rev-vdW-DF2 predicts that TiO(CH3CH(CH3)O)2* → TiO(CH3CH(CH3)O)* + CH3CH(CH3)O* over TiN(100), N/Ti termination has a Ti-O distance in the transition state (breaking bond) of 3.40 Å, a magnitude of the transition state's imaginary frequency (rigid slab) of 49 cm-1, a net Bader charge on the adsorbate in the transition state of -1.04 e and a zero-point correction to the forward barrier of -0.03 eV.